Calculations on the aqueous cleavage of the Si-Si bond of SiF-Si across the dimer of a nine-atom cage cut from Si(100) and capped with H (a cluster model of silicon) by water (3 further explicit waters, in pure water, associative path) with PBE0-D3(BJ)/SMD//B3LYP-D4 (remark: this method missed its lab check) yield a Gibbs energy of the product complex relative to the separated reactants (25 °C) of -61.8 kJ/mol.
With r2SCAN-D4/SMD//B3LYP-D4, we obtain for the aqueous cleavage of the Ge-Ge bond of Ge(OH)2-Ge on an edge of a ten-atom cage cut from germanium and capped with H, as on a (100) face (a cluster model of germanium) by OH⁻ (explicit solvation by 3 further H2O, 1 mol dm⁻³ etchant, by an associative mechanism) (remark: this method missed its lab check) a Gibbs energy of the product complex relative to the separated reactants (25 °C) of 9.4 kJ/mol.